First-principles data

With r²SCAN + a Boltzmann size-effect model, we obtain for β-zirconium monosilicide (Cmcm) ((110) top surface, current along [001], single crystal with fully diffuse surfaces) (remark: not checked against measurements; its bulk resistivity comes from a calculation that missed its lab check) a 295 K resistivity of a 5 nm-thick film of 32.7 μΩ-cm, a 295 K resistivity of a 10 nm-thick film of 22.6 μΩ-cm and a 295 K resistivity of a 20 nm-thick film of 16.9 μΩ-cm.

With transition-state theory on rev-vdW-DF2//r²SCAN+rVV10 (no better than guessing on published processes), we obtain for the initial uptake of trimethylindium after the inhibitor aniline (100 Pa; a layer with a one-molecule gap in each cell wherever it stays) on clean Mo(110) vs. amorphous SiO₂ with 4.1 OH/nm² (precursor at 10 Pa) (remark: this method missed its lab check on sticking probabilities; first steps on ideal surfaces, not a film's selectivity; one patch of a glass that a learned potential made; the slab has a lower form; this approach missed its lab check on selectivity; uptake on Mo(110) may be too high) a log10 of the relative uptake rate on Mo(110) versus SiO₂ at 150 °C of 0.1, a log10 of the relative uptake rate on Mo(110) versus SiO₂ at 250 °C of 0.6 and a log10 of the relative uptake rate on Mo(110) versus SiO₂ at 350 °C of 1.2.